| Compound | System | Method | Remark | Isotropic ¹⁴N hyperfine coupling a [MHz] | Axial ¹⁴N hyperfine coupling b (A∥ = a + 2b) [MHz] | Quadrupole coupling eQVzz/h of ¹⁴N [MHz] | Net spin on the atom (in its Voronoi cell) [electrons] |
|---|---|---|---|---|---|---|---|
| wurtzite AlN | H(i)–Ge(Al) complex, charge +1, spin 1/2, about Cs symmetry, nucleus: N with 4 Al at 1.87 to 1.90 Å, 2.32 Å from the atom with the most spin | PBEsol on HSE06 geometries | this charge is never the stable one | 7.40 | 3.03 | 0.09 | 0.057 |